First-principles data

Formula; Case; Theory; Remark; ⁹¹Zr nuclear quadrupole coupling constant (NQCC) [MHz]; Spin density integrated over the atom's Voronoi cell [electrons]
baddeleyite (ZrO₂); nearest-neighbor Si_Zr–Ca_Zr pair, charge -1, spin 1/2, about C1 symmetry, nucleus: Zr with 7 O at 2.07 to 2.28 Å, 2.18 Å from the atom with the most spin; r2SCAN on HSE06 geometries; this charge is never the stable one; 13.1; -0.001